monoclinic NaDyO2 (C2/c) by DFT (r2SCAN) → cell volume per atom 13.6 A^3/atom
K4Zr5O12 (P-3m1), neutral O vacancy, O-rich by DFT (r2SCAN) → formation energy E_f 6.50 eV
LiSc2O (R-3m), (10-14) surface by DFT (r2SCAN) → electron work function 3.12 eV
cubic Mo3Fe3C (Fd-3m) by DFT (r2SCAN) → theoretical bandgap 0.00 eV